Task: estimate the GGA-PBEsol result for Te:ZrO2 in the antipolar Pbca phase, 3.12 cation% Te (zero external stress, random alloy modelled by one Zr31TeO64 SQS) (remark: not checked against measurements).
Answer: pseudocubic short-axis length 5.031 Å, bpc (apc ≤ bpc ≤ cpc) 5.081 Å and long-axis lattice parameter of the pseudocubic cell 5.255 Å

Q: What does LDA give for HfO2 in the tetragonal P42/nmc structure with Al replacing 6.25% of the cations, charge-balanced by vacancies on 1.56% of the O sites (+2% biaxial strain relative to the polar phase's (001) plane, lowest-energy orientation for this phase, one Hf30Al2O63 SQS cell) (remark: not checked against measurements; the tetragonal cell is distorted, and is tetragonal only on average)?
A: The pseudocubic short-axis length is 4.951 Å, the bpc (apc ≤ bpc ≤ cpc) is 5.058 Å and the long-axis lattice parameter of the pseudocubic cell is 5.270 Å.

Q: What does r²SCAN+rVV10 give for tetragonal (P42/nmc) Hf0.5Zr0.5O2 with Sc on 6.25% of the cation sites and compensating vacancies on 1.56% of the O sites (clamped to the polar phase's (111) plane at -1% biaxial strain, in its own lowest orientation, one quasi-random Hf15Zr15Sc2O63 cell) (remark: not checked against measurements)?
A: The pseudocubic short-axis length is 5.062 Å, the bpc (apc ≤ bpc ≤ cpc) is 5.066 Å and the long-axis lattice parameter of the pseudocubic cell is 5.165 Å.

Task: estimate the r²SCAN result for Hf0.5Zr0.5O2 in the tetragonal P42/nmc structure with Lu replacing 6.25% of the cations, charge-balanced by vacancies on 1.56% of the O sites (-2% biaxial strain relative to the polar phase's (111) plane, lowest-energy orientation for this phase, one Hf15Zr15Lu2O63 SQS cell) (remark: not checked against measurements; the tetragonal cell is distorted, and is tetragonal only on average).
Answer: pseudocubic short-axis length 5.091 Å, bpc (apc ≤ bpc ≤ cpc) 5.092 Å and long-axis lattice parameter of the pseudocubic cell 5.221 Å

Task: estimate the GGA-PBEsol result for P21/c Hf0.5Zr0.5O2 with N substituting on 3.12% of anion sites, charge-balanced by O vacancies at 1.56% site concentration (0% biaxial strain relative to the polar phase's (001) plane, lowest-energy orientation for this phase, one Hf16Zr16O61N2 SQS cell) (remark: not checked against measurements).
Answer: pseudocubic short-axis length 5.036 Å, bpc (apc ≤ bpc ≤ cpc) 5.238 Å and long-axis lattice parameter of the pseudocubic cell 5.286 Å

Q: What does GGA-PBEsol give for tetragonal ZrO2 (P42/nmc) (epitaxial constraint: polar phase (011), biaxial strain -3%, orientation chosen by lowest energy for this phase) (remark: not checked against measurements)?
A: The pseudocubic short-axis length is 5.059 Å, the bpc (apc ≤ bpc ≤ cpc) is 5.099 Å and the long-axis lattice parameter of the pseudocubic cell is 5.181 Å.

Task: estimate the r²SCAN+rVV10 result for monoclinic (P21/c) Hf0.5Zr0.5O2 with Ca on 6.25% of the cation sites and W on 6.25% of the cation sites (stress-free, one quasi-random Hf14Zr14Ca2W2O64 cell) (remark: not checked against measurements).
Answer: pseudocubic short-axis length 5.116 Å, bpc (apc ≤ bpc ≤ cpc) 5.213 Å and long-axis lattice parameter of the pseudocubic cell 5.270 Å

Task: estimate the LDA result for tetragonal HfO2 (P42/nmc) (epitaxial constraint: polar phase (011), biaxial strain +2%, orientation chosen by lowest energy for this phase) (remark: not checked against measurements; the tetragonal cell is distorted, and is tetragonal only on average).
Answer: pseudocubic short-axis length 4.988 Å, bpc (apc ≤ bpc ≤ cpc) 4.989 Å and long-axis lattice parameter of the pseudocubic cell 5.286 Å

Task: estimate the GGA-PBEsol result for non-polar orthorhombic Hf0.5Zr0.5O2 (space group Pbcn) co-doped with 3.12 cat.% La and 3.12 cat.% Ta (zero external stress, random alloy modelled by one Hf15Zr15LaTaO64 SQS) (remark: not checked against measurements).
Answer: pseudocubic short-axis length 4.969 Å, bpc (apc ≤ bpc ≤ cpc) 5.202 Å and long-axis lattice parameter of the pseudocubic cell 5.682 Å

Q: What does LDA give for tetragonal (P42/nmc) HfO2 doped with Sc on 6.25% of the cation sites, with compensating vacancies on 1.56% and uncompensated vacancies on 3.12% of the O sites (zero external stress, random alloy modelled by one Hf30Sc2O61 SQS) (remark: not checked against measurements; the tetragonal cell is distorted, and is tetragonal only on average)?
A: The pseudocubic short-axis length is 4.997 Å, the bpc (apc ≤ bpc ≤ cpc) is 5.035 Å and the long-axis lattice parameter of the pseudocubic cell is 5.074 Å.

Q: What does GGA-PBEsol give for tetragonal (P42/nmc) HfO2 with La on 12.5% of the cation sites, Ge on 6.25% of the cation sites and compensating vacancies on 3.12% of the O sites (stress-free, one quasi-random Hf26La4Ge2O62 cell) (remark: not checked against measurements; the tetragonal cell is distorted, and is tetragonal only on average)?
A: The pseudocubic short-axis length is 5.126 Å, the bpc (apc ≤ bpc ≤ cpc) is 5.141 Å and the long-axis lattice parameter of the pseudocubic cell is 5.172 Å.

Q: What does r²SCAN+rVV10 give for antipolar orthorhombic (Pbca) Hf0.5Zr0.5O2 (clamped to the polar phase's (001) plane at +3% biaxial strain, in its own lowest orientation, one quasi-random Hf16Zr16O64 cell) (remark: not checked against measurements)?
A: The pseudocubic short-axis length is 4.891 Å, the bpc (apc ≤ bpc ≤ cpc) is 5.191 Å and the long-axis lattice parameter of the pseudocubic cell is 5.408 Å.

Task: estimate the r²SCAN result for Mg-doped m-Hf0.5Zr0.5O2 (P21/c), 6.25 cat% Mg, with 3.12% compensating O vacancies (-2% biaxial strain relative to the polar phase's (001) plane, lowest-energy orientation for this phase, one Hf15Zr15Mg2O62 SQS cell) (remark: not checked against measurements).
Answer: pseudocubic short-axis length 4.955 Å, bpc (apc ≤ bpc ≤ cpc) 5.132 Å and long-axis lattice parameter of the pseudocubic cell 5.380 Å

Q: What does r²SCAN give for Y-doped m-HfO2 (P21/c), 6.25 cat% Y, with 1.56% compensating O vacancies (+2% biaxial strain relative to the polar phase's (001) plane, lowest-energy orientation for this phase, one Hf30Y2O63 SQS cell) (remark: not checked against measurements)?
A: The pseudocubic short-axis length is 5.147 Å, the bpc (apc ≤ bpc ≤ cpc) is 5.148 Å and the long-axis lattice parameter of the pseudocubic cell is 5.366 Å.

Q: What does GGA-PBEsol give for Mn-doped m-Hf0.5Zr0.5O2 (P21/c), 9.38 cat% Mn, with 4.69% compensating O vacancies (zero external stress, random alloy modelled by one Zr15Hf14Mn3O61 SQS) (remark: not checked against measurements)?
A: The pseudocubic short-axis length is 5.131 Å, the bpc (apc ≤ bpc ≤ cpc) is 5.150 Å and the long-axis lattice parameter of the pseudocubic cell is 5.292 Å.

Task: estimate the GGA-PBEsol result for orthorhombic antipolar ZrO2 (space group No. 61, Pbca) containing gadolinium on 6.25% of its cation sites and charge-balancing oxygen vacancies on 1.56% of its O sites (+3% biaxial strain relative to the polar phase's (001) plane, lowest-energy orientation for this phase, one Zr30Gd2O63 SQS cell) (remark: not checked against measurements).
Answer: pseudocubic short-axis length 4.920 Å, bpc (apc ≤ bpc ≤ cpc) 5.229 Å and long-axis lattice parameter of the pseudocubic cell 5.420 Å

Q: What does LDA give for ZrO2 in the tetragonal P42/nmc structure with Al replacing 6.25% of the cations, charge-balanced by vacancies on 1.56% of the O sites (-1% biaxial strain relative to the polar phase's (111) plane, lowest-energy orientation for this phase, one Zr30Al2O63 SQS cell) (remark: not checked against measurements)?
A: The pseudocubic short-axis length is 5.009 Å, the bpc (apc ≤ bpc ≤ cpc) is 5.016 Å and the long-axis lattice parameter of the pseudocubic cell is 5.125 Å.

Q: What does r²SCAN give for tetragonal ZrO2 in P42/nmc with Al at 12.5% and Ge at 6.25% of the cation sites and O vacancies at 3.12% of the O sites for charge neutrality (zero external stress, random alloy modelled by one Zr26Al4Ge2O62 SQS) (remark: not checked against measurements; the tetragonal cell is distorted, and is tetragonal only on average)?
A: The pseudocubic short-axis length is 5.048 Å, the bpc (apc ≤ bpc ≤ cpc) is 5.053 Å and the long-axis lattice parameter of the pseudocubic cell is 5.201 Å.

Q: What does r²SCAN+rVV10 give for tetragonal (P42/nmc) ZrO2 with uncompensated vacancies on 3.12% of the O sites (clamped to the polar phase's (111) plane at -2% biaxial strain, in its own lowest orientation, Zr32O62 cell) (remark: not checked against measurements)?
A: The pseudocubic short-axis length is 5.075 Å, the bpc (apc ≤ bpc ≤ cpc) is 5.092 Å and the long-axis lattice parameter of the pseudocubic cell is 5.176 Å.

Task: estimate the r²SCAN result for antipolar orthorhombic (Pbca) HfO2 with Nb on 6.25% of the cation sites and N on 3.12% of the anion sites (stress-free, one quasi-random Hf30Nb2O62N2 cell) (remark: not checked against measurements).
Answer: pseudocubic short-axis length 4.999 Å, bpc (apc ≤ bpc ≤ cpc) 5.059 Å and long-axis lattice parameter of the pseudocubic cell 5.226 Å

Task: estimate the r²SCAN result for ZrO2 in the tetragonal P42/nmc structure with Ga replacing 6.25% of the cations, charge-balanced by vacancies on 1.56% of the O sites (+2% biaxial strain relative to the polar phase's (111) plane, lowest-energy orientation for this phase, one Zr30Ga2O63 SQS cell) (remark: not checked against measurements; the tetragonal cell is distorted, and is tetragonal only on average).
Answer: pseudocubic short-axis length 5.112 Å, bpc (apc ≤ bpc ≤ cpc) 5.118 Å and long-axis lattice parameter of the pseudocubic cell 5.263 Å

Q: What does LDA give for monoclinic (P21/c) HfO2 with Sn on 25% of the cation sites (stress-free, one quasi-random Hf24Sn8O64 cell) (remark: not checked against measurements)?
A: The pseudocubic short-axis length is 5.064 Å, the bpc (apc ≤ bpc ≤ cpc) is 5.110 Å and the long-axis lattice parameter of the pseudocubic cell is 5.260 Å.

Q: What does LDA give for antipolar orthorhombic (Pbca) HfO2 with Gd on 12.5% of the cation sites and compensating vacancies on 3.12% of the O sites (stress-free, one quasi-random Hf28Gd4O62 cell) (remark: not checked against measurements)?
A: The pseudocubic short-axis length is 5.007 Å, the bpc (apc ≤ bpc ≤ cpc) is 5.070 Å and the long-axis lattice parameter of the pseudocubic cell is 5.204 Å.

Task: estimate the GGA-PBEsol result for ZrO2 in the tetragonal P42/nmc structure with Ni replacing 9.38% of the cations, charge-balanced by vacancies on 4.69% of the O sites (zero external stress, random alloy modelled by one Zr29Ni3O61 SQS) (remark: not checked against measurements).
Answer: pseudocubic short-axis length 5.053 Å, bpc (apc ≤ bpc ≤ cpc) 5.094 Å and long-axis lattice parameter of the pseudocubic cell 5.095 Å

Q: What does LDA give for Ti-doped tetragonal HfO2 (P42/nmc) with 6.25% of the cation sites substituted (-1% biaxial strain relative to the polar phase's (001) plane, lowest-energy orientation for this phase, one Hf30Ti2O64 SQS cell) (remark: not checked against measurements; the tetragonal cell is distorted, and is tetragonal only on average)?
A: The pseudocubic short-axis length is 4.908 Å, the bpc (apc ≤ bpc ≤ cpc) is 5.068 Å and the long-axis lattice parameter of the pseudocubic cell is 5.118 Å.

Q: What does r²SCAN+rVV10 give for monoclinic (P21/c) HfO2 with Gd on 6.25% of the cation sites and compensating vacancies on 1.56% of the O sites (clamped to the polar phase's (001) plane at +2% biaxial strain, in its own lowest orientation, one quasi-random Hf30Gd2O63 cell) (remark: not checked against measurements)?
A: The pseudocubic short-axis length is 5.137 Å, the bpc (apc ≤ bpc ≤ cpc) is 5.150 Å and the long-axis lattice parameter of the pseudocubic cell is 5.356 Å.

Task: estimate the GGA-PBEsol result for Hf0.5Zr0.5O2 in the tetragonal P42/nmc structure with Be replacing 3.12% of the cations, charge-balanced by vacancies on 1.56% of the O sites (-2% biaxial strain relative to the polar phase's (001) plane, lowest-energy orientation for this phase, one Zr16Hf15BeO63 SQS cell) (remark: not checked against measurements).
Answer: pseudocubic short-axis length 4.932 Å, bpc (apc ≤ bpc ≤ cpc) 5.103 Å and long-axis lattice parameter of the pseudocubic cell 5.132 Å

Q: What does GGA-PBEsol give for antipolar orthorhombic (Pbca) Hf0.5Zr0.5O2 with Te on 12.5% of the cation sites (stress-free, one quasi-random Hf14Zr14Te4O64 cell) (remark: not checked against measurements)?
A: The pseudocubic short-axis length is 5.046 Å, the bpc (apc ≤ bpc ≤ cpc) is 5.094 Å and the long-axis lattice parameter of the pseudocubic cell is 5.267 Å.

Q: What does r²SCAN+rVV10 give for Si-doped polar orthorhombic HfO2 (Pca2₁) with Si on 6.25% of cation sites (+2% biaxial strain relative to the polar phase's (001) plane, lowest-energy orientation for this phase, one Hf30Si2O64 SQS cell) (remark: not checked against measurements)?
A: The pseudocubic short-axis length is 4.936 Å, the bpc (apc ≤ bpc ≤ cpc) is 5.087 Å and the long-axis lattice parameter of the pseudocubic cell is 5.376 Å.

Task: estimate the LDA result for monoclinic (P21/c) Hf0.5Zr0.5O2 with Gd on 6.25% of the cation sites and compensating vacancies on 1.56% of the O sites (clamped to the polar phase's (111) plane at +2% biaxial strain, in its own lowest orientation, one quasi-random Hf15Zr15Gd2O63 cell) (remark: not checked against measurements).
Answer: pseudocubic short-axis length 4.938 Å, bpc (apc ≤ bpc ≤ cpc) 5.084 Å and long-axis lattice parameter of the pseudocubic cell 5.289 Å

Q: What does LDA give for Be-doped m-HfO2 (P21/c), 9.38 cat% Be, with 4.69% compensating O vacancies (zero external stress, random alloy modelled by one Hf29Be3O61 SQS) (remark: not checked against measurements)?
A: The pseudocubic short-axis length is 5.055 Å, the bpc (apc ≤ bpc ≤ cpc) is 5.106 Å and the long-axis lattice parameter of the pseudocubic cell is 5.228 Å.

Q: What does GGA-PBEsol give for La-doped m-HfO2 (P21/c), 12.5 cat% La, with 3.12% compensating O vacancies (zero external stress, random alloy modelled by one Hf28La4O62 SQS) (remark: not checked against measurements)?
A: The pseudocubic short-axis length is 5.180 Å, the bpc (apc ≤ bpc ≤ cpc) is 5.226 Å and the long-axis lattice parameter of the pseudocubic cell is 5.328 Å.